Computed values

According to DFT-r2SCAN, the bcc Mo(110) / Al-terminated θ-CuAl2(110) junction (bottom-up sequence, lattice matching 11:4 (surface cells), largest strain 2.6%, in-plane rotation of close-packed rows 13° per successive crystal) (remark: an idealized interface; a lead's crystal is distorted beside the interface; a lower structure may exist) has a Bader charge transfer per unit area, bottom Mo (positive when this Mo donates electrons) of -2.8 e/nm² and a net Bader charge per unit area on the top CuAl2 of 2.8 e/nm².